DFT results

W$_{2}$AlC in P6$_{3}$/mmc, +1.12% shear strain between [11-20] and [0001] | MACE-MPA-0 (machine-learned potential) | strain energy: 0.679 meV atom⁻¹ | tangential stress: 1.461 GPa
TaNb$_{2}$C in Cmmm | DFT-r2SCAN | lowest optical-branch frequency at the BZ center (negative for an imaginary mode): 104.1 1/cm
RbVN2 in Fd-3m | DFT-r2SCAN | incompressibility: 114 GPa
C$_{4}$H$_{7}$I$_{2}$NS$_{2}$ in Cc, +0.8% uniaxial strain along [010] | DFT-r2SCAN | lowest optical-branch frequency at the BZ center (negative for an imaginary mode): 24.18 1/cm | ε$_{∞}$ (isotropic average): 3.579 | direction-averaged n(0): 1.892